Calculated properties

a-Bi₂₂.₂Pb₂₂.₂O₅₅.₆ was studied in r²SCAN+rVV10 (remark: a learned potential made the glass; the cells have voids; this method failed its lab check; its conductivities tend to be low), where its thermal conductivity (Allen-Feldman, 300 K) equals 0.345 W/m·K and its Dth at 300 K equals 0.198 mm²/s.

Within r²SCAN with HSE06's shift, amorphous germanium-silicon-tellurium-sulfur (25 at.% Ge, 18 at.% Si, 39 at.% Te and 18 at.% S) (remark: a learned potential made the glass) is found to have a n (λ = 1550 nm) of 3.215.